DFT results

At the transition-state theory on optB88-vdW//r2SCAN+rVV10 (no better than guessing on published processes) level, the initial uptake of HfCl4 with no inhibitor on Ru(0001), with a quarter layer of O in hcp hollows (2×2) versus amorphous SiO2 with 4.1 OH per nm² (precursor pressure of 10 Pa) (remark: r2SCAN+rVV10 missed its lab check on sticking probabilities; first steps on ideal surfaces, not a film's selectivity; one patch of a glass that a learned potential made; the slab has a lower form; this approach missed its lab check on selectivity; uptake on O-covered Ru may be too high) shows a log10 of the uptake rate on O-covered Ru over that on SiO2 (150 °C) of 0.0, a log10 of the uptake rate on O-covered Ru over that on SiO2 (250 °C) of 0.0 and a log10 of the uptake rate on O-covered Ru over that on SiO2 (350 °C) of 0.1.